1. Tl₂SeS₂ [No. 36]: r2SCAN+rVV10 selenium electric field gradient (Vzz) -60.4 ×10²¹ V/m², asymmetry parameter of the electric field gradient at Se 0.33, sulfur electric field gradient (Vzz) 22.1 ×10²¹ V/m², asymmetry parameter of the electric field gradient at S 0.09, modulus of the sulfur nuclear quadrupole coupling e²Qq/h 37.1 MHz, highest zero-field quadrupole resonance frequency of the S nuclei 18.6 MHz
2. Rb₂Na(O₂)₄ [No. 12]: r2SCAN rubidium electric field gradient (Vzz) 1.58 ×10²¹ V/m², asymmetry parameter of the electric field gradient at Rb 0.51, modulus of the rubidium nuclear quadrupole coupling e²Qq/h 5.09 MHz, highest zero-field quadrupole resonance frequency of the Rb nuclei 2.65 MHz, sodium electric field gradient (Vzz) 0.55 ×10²¹ V/m², asymmetry parameter of the electric field gradient at Na 0.62
3. NaLaScNbO₆ [No. 12]: r2SCAN sodium electric field gradient (Vzz) -1.10 ×10²¹ V/m², asymmetry parameter of the electric field gradient at Na 0.08, modulus of the sodium nuclear quadrupole coupling e²Qq/h 2.77 MHz, highest zero-field quadrupole resonance frequency of the Na nuclei 1.38 MHz, lanthanum electric field gradient (Vzz) -14.1 ×10²¹ V/m², asymmetry parameter of the electric field gradient at La 0.50
4. NaAuH₃ [No. 2]: r2SCAN+rVV10 sodium electric field gradient (Vzz) 0.82 ×10²¹ V/m², asymmetry parameter of the electric field gradient at Na 0.23, modulus of the sodium nuclear quadrupole coupling e²Qq/h 2.07 MHz, highest zero-field quadrupole resonance frequency of the Na nuclei 1.04 MHz